Simulation summary

DFT-r2SCAN run on Ru5 Ta3 (Cmmm, #65) finished: tantalum 5d occupation number per atom = 3.7, normalized first moment of the occupied Ta 5d projected density of states about EF = -3.11 eV, ruthenium 4d occupation number per atom = 7.3, normalized first moment of the occupied Ru 4d projected density of states about EF = -2.76 eV